Calculated properties

F-43m zinc selenide (110)/Pbam Bi₂Al₄O₉(010) interface by r²SCAN+rVV10 → work per unit area to separate the interface into two free surfaces 0.378 J m-2, shortest nearest-neighbour distance across the interface 1.99 Å, interface dipole potential step ΔV 1.32 eV
Pm-3m Ba3SnO(111) on P63/mmc V2AlC(0001) by r²SCAN+rVV10 → work per unit area to separate the interface into two free surfaces 2.29 J m-2, shortest nearest-neighbour distance across the interface 2.88 Å, contact potential difference V_CPD -2.31 eV